When Ca2YCu2Si2S (P2_1/m, No. 11) is calculated with phonons alone in r2SCAN, at 300 K, the mean free path of electrons at 300 K in r2SCAN, with any correction for spin-orbit coupling is 5.1 nm and the phonon-limited resistivity at 300 K in r2SCAN, with any correction for spin-orbit coupling is 48.84 μΩ cm.